Calculated properties

## o-phase Hf₀.₅Zr₀.₅O₂ with W(001) top and bottom electrodes, model's 10 W atoms bonded to nine W and one O in the electrode in a stack
PBEsol on r²SCAN geometries results
remark: atoms' shifts narrowly missed their lab check; one small model of the interface
mean initial-state W 4f binding-energy shift (relative to the mean line inside the electrode): 0.06 eV
lowest initial-state W 4f binding-energy shift (relative to the mean line inside the electrode): -0.21 eV
highest initial-state W 4f binding-energy shift (relative to the mean line inside the electrode): 0.30 eV

## metal-insulator-metal stack (amorphous Al₂O₃, W(110) electrodes, O excess of 6.2 atoms/nm²), model's 5 W atoms bonded to seven W and two O in the electrode in a stack
PBEsol on r²SCAN geometries results
remark: atoms' shifts narrowly missed their lab check; one small model of the interface; the stack has a lower, rebuilt form
mean initial-state W 4f binding-energy shift (relative to the mean line inside the electrode): 0.35 eV
lowest initial-state W 4f binding-energy shift (relative to the mean line inside the electrode): 0.27 eV
highest initial-state W 4f binding-energy shift (relative to the mean line inside the electrode): 0.41 eV

## monoclinic HfO2(010) between W(110) electrodes, model's 2 W atoms bonded to seven W, two O and one Hf in the electrode in a stack
PBEsol on r²SCAN geometries results
remark: atoms' shifts narrowly missed their lab check; one small model of the interface
mean initial-state W 4f binding-energy shift (relative to the mean line inside the electrode): 0.57 eV
lowest initial-state W 4f binding-energy shift (relative to the mean line inside the electrode): 0.48 eV
highest initial-state W 4f binding-energy shift (relative to the mean line inside the electrode): 0.66 eV

## metal-insulator-metal stack (amorphous SiO₂, W(110) electrodes, O excess of 1.8 atoms/nm²), model's 2 W atoms bonded to ten W and one Si in the electrode in a stack
PBEsol on r²SCAN geometries results
remark: atoms' shifts narrowly missed their lab check; one small model of the interface; the stack has a lower, rebuilt form
mean initial-state W 4f binding-energy shift (relative to the mean line inside the electrode): -0.44 eV
lowest initial-state W 4f binding-energy shift (relative to the mean line inside the electrode): -0.44 eV
highest initial-state W 4f binding-energy shift (relative to the mean line inside the electrode): -0.44 eV